DFT results

the gas-phase dissociation GeCl3(SMe)⁺ → GeCl2(SMe)⁺ + Cl by ωB97M-V//ωB97X-D3(BJ) (remark: not checked against measurements) -> dissociation energy at 0 K 2.04 eV